| Formula | Space group | Theory | VBM shift per unit temperature at room temperature excluding lattice expansion [meV/K] | Zero-point renormalization of the valence band maximum at fixed lattice parameters [meV] | Fixed-lattice ΔE_VBM(300 K) [meV] |
|---|---|---|---|---|---|
| SrCaZnAs₂ | Cmc2₁ | r2SCAN | 0.05 | 23 | 33 |